Simulation summary

Within DFT-r2SCAN, the (100) surface of Cu2GaF6 (Pnnm) (ending in 2 F over F) is found to have a workfunction of 5.9 eV. The (10-10) surface of SrAl2Si2 (P-3m1) (ending in Sr over AlSi) was studied in DFT-r2SCAN, where its workfunction equals 2.3 eV. Within DFT-r2SCAN, the C15 Laves phase CeIr2(100) surface (half a plane of Ce termination above 2 Ir) is found to have a workfunction of 3.5 eV. The (10-11) surface of hexagonal BaVS3 (P63/mmc) (ending in half a plane of S over BaS) was studied in DFT-r2SCAN, where its workfunction equals 4.7 eV. Within DFT-r2SCAN, the Sr2CoAuN(001) surface (P4/mmm, tetragonal) (half a plane of CoAu termination above Sr2N) is found to have a workfunction of 3.6 eV. Within DFT-r2SCAN, the Ca3Al2Si2(011) surface (Immm, orthorhombic) (half a plane of Ca termination above Ca and Si) is found to have a workfunction of 2.9 eV. The (001) surface of Cr3B4 (Immm) (ending in Cr over B) was studied in DFT-r2SCAN, where its workfunction equals 4.3 eV. In the lab, Cr3B4 (Immm) shows a work function of 3.1 eV (thermionic emission). Within DFT-r2SCAN, the (010) surface of CrB-type ScSi (Cmcm) (ending in Sc over Si) is found to have a workfunction of 2.6 eV. Within DFT-r2SCAN, the Ti4VRh3(001) surface (I4/mmm, tetragonal) (half a plane of Rh termination above 2 Ti) is found to have a workfunction of 3.7 eV. the ordered Hf0.8Ti0.2C(100) surface (I4/m, tetragonal) (half a plane of TiC termination above HfC) was studied in DFT-r2SCAN, where its workfunction equals 4.0 eV. Within DFT-r2SCAN, the (0001) surface of MoFe2 Laves phase (P63/mmc) (ending in half a plane of Fe over Mo) is found to have a workfunction of 3.9 eV. Within r2SCAN+rVV10, the Ag2CuSnSe4(101) surface (I-4, tetragonal) (Ag termination above Se) is found to have a workfunction of 5.2 eV. Within DFT-r2SCAN, the (110) surface of Sm9Ga4 (I4/m) (ending in Sm over Sm and Ga) is found to have a workfunction of 2.6 eV. Within DFT-r2SCAN, the LaMgPtGe2(103) surface (I-4m2, tetragonal) (Pt termination above Ge) is found to have a workfunction of 4.0 eV. The (111) surface of MgCu2-type SrAl2 (Fd-3m) (ending in Al over Sr) was studied in DFT-r2SCAN, where its workfunction equals 3.0 eV. The (001) surface of La3Sn7 (Cmmm) (ending in 3 Sn (out of 5 Sn) over La3Sn2) was studied in DFT-r2SCAN, where its workfunction equals 4.4 eV.